First-principles data

Na₃Li(SO₄)₂·6H₂O in R3c, No. 161
functional: rVV10
volume: 10 A^3/atom

α-quartz-type gallium arsenate in P3₁21, No. 152
functional: r2SCAN0
calculated electronic band gap: 6.8 eV